Q: What does PBE0-D3(BJ) give for the gas-phase reaction Ta(OEt)5 → TaH(OEt)4 + MeCHO (remark: not checked against measurements)?
A: The molar enthalpy of reaction, Δ_rH_m, at 298 K is 195.7 kJ mol⁻¹ and the ΔS of reaction at T = 298 K and p = 1 bar is 182 J/(mol K).

Q: What does r2SCAN-D4//PBE0-D3(BJ) give for the gas-phase reaction PH2(NHMe) → PH3 + HN=CH2 (remark: not checked against measurements)?
A: The molar enthalpy of reaction, Δ_rH_m, at 298 K is 95.0 kJ mol⁻¹.

Q: What does PW6B95-D3(BJ)//ωB97X-D3(BJ) give for the gas-phase reaction between MoO2Cl2 and SiH4 yielding the addition product MoH(O)(SiH3O)Cl2 (remark: not checked against measurements)?
A: The H(products) − H(reactants) at 298 K is -35.0 kJ mol⁻¹.

Q: What does ωB97M-V//PBE0-D3(BJ) give for the gas-phase reaction AlMe2(NiPr2) → AlHMe2 + iPrN=CMe2 (remark: not checked against measurements)?
A: The molar enthalpy of reaction, Δ_rH_m, at 298 K is 157.3 kJ mol⁻¹, the Gibbs free energy change of the reaction at 298 K and 1 bar is 99 kJ mol⁻¹, the Gibbs free energy change of the reaction at 500 K and 1 bar is 59 kJ mol⁻¹ and the Gibbs free energy change of the reaction at 700 K and 1 bar is 20 kJ mol⁻¹.

Q: What does ωB97M-V//ωB97X-D3(BJ) give for the gas-phase abstraction NbBr5 + SiCl3 → NbBr4 + SiBrCl3 (remark: this method missed its lab check on transition metals' reaction enthalpies)?
A: The H(products) − H(reactants) at 298 K is -204.6 kJ mol⁻¹, the Gibbs free energy change for the reaction at 100 °C and 1 bar is -206.4 kJ mol⁻¹, the Gibbs free energy change for the reaction at 200 °C and 1 bar is -206.5 kJ mol⁻¹, the Gibbs free energy change for the reaction at 300 °C and 1 bar is -206.5 kJ mol⁻¹ and the Gibbs free energy change for the reaction at 400 °C and 1 bar is -206.4 kJ mol⁻¹.

Q: What does PBE0-D3(BJ) give for the gas-phase reaction Hf(NHtBu)(NMe2)3 → Hf(NH2)(NMe2)3 + Me2C=CH2 (remark: not checked against measurements)?
A: The molar enthalpy of reaction, Δ_rH_m, at 298 K is 75.3 kJ mol⁻¹ and the ΔS of reaction at T = 298 K and p = 1 bar is 202 J/(mol K).

Task: estimate the PBE0-D3(BJ) result for the gas-phase reaction NbF3 → NbF2 + F (remark: not checked against measurements; a ground state's spin is unsure).
Answer: 298 K enthalpy of reaction 541.0 kJ mol⁻¹ and molar reaction entropy at 298 K, 1 bar 119 J/(mol K)

Task: estimate the r2SCAN-D4//PBE0-D3(BJ) result for the gas-phase reaction La(OtBu)3 → La(OH)(OtBu)2 + Me2C=CH2 (remark: not checked against measurements).
Answer: molar enthalpy of reaction, Δ_rH_m, at 298 K 71.5 kJ mol⁻¹